Simulation summary

* wurtzite GaN, pair made of Mn on the Ga site and the Be interstitial, charge +1, spin 5/2, about Cs symmetry, nucleus: Ga with 4 N at 1.91 to 1.97 Å, 3.21 Å from the atom with the most spin: HSE06 ⁶⁹Ga quadrupolar coupling constant C$_Q$ 7.88 MHz, electric field gradient asymmetry parameter 0.84, ∫(ρ↑ − ρ↓) dV over the atom's Voronoi cell 0.009 electrons, atomic s spin population ρ$_s$ (PAW sphere) 0.003 electrons, integrated p spin density inside the atomic PAW sphere 0.004 electrons, atomic d spin population ρ$_d$ (PAW sphere) 0.003 electrons
* beta-Ga2O3 [C2/m], C on O's site next to Ge on Ga's site, charge 0, spin 1/2, on the Ga site with 4 O at a mean 1.84 Å and the O site with 3 Ga at a mean 1.87 Å, about C1 symmetry, nucleus: Ga with 1 C at 1.93 Å and 5 O at 1.97 to 2.20 Å, 1.93 Å from the atom with the most spin: HSE06 ⁶⁹Ga quadrupolar coupling constant C$_Q$ -53.1 MHz, electric field gradient asymmetry parameter 0.38, ∫(ρ↑ − ρ↓) dV over the atom's Voronoi cell 0.002 electrons, atomic s spin population ρ$_s$ (PAW sphere) -0.010 electrons, integrated p spin density inside the atomic PAW sphere -0.004 electrons, atomic d spin population ρ$_d$ (PAW sphere) 0.007 electrons